Computed values

* body-centered cubic metallic silver: WC mean Fermi velocity ⟨vF⟩ 13.62 10⁵ m/s
* elemental selenium (Pmc21), at 1.5 GPa: SCAN (remark: doubtful) mean Fermi velocity ⟨vF⟩ 12.05 10⁵ m/s
* GaGe (gallium germanide) (P63mc): MS2 (remark: doubtful) mean Fermi velocity ⟨vF⟩ 9.190 10⁵ m/s
* Nb2GeS (Imm2): PW91 mean Fermi velocity ⟨vF⟩ 3.329 10⁵ m/s
* Ti-Ta compound TiTa (Pmmn): PBEsol (remark: doubtful) mean Fermi velocity ⟨vF⟩ 2.967 10⁵ m/s
* CdS (P-6m2): WC mean Fermi velocity ⟨vF⟩ 3.814 10⁵ m/s
* TlInNP (R3m), at 6 GPa: PBE (remark: doubtful) mean Fermi velocity ⟨vF⟩ 4.038 10⁵ m/s
* SnCuO2 (tin copper oxide) (P4mm), on the lattice of SnCdO2: LDA mean Fermi velocity ⟨vF⟩ 2.696 10⁵ m/s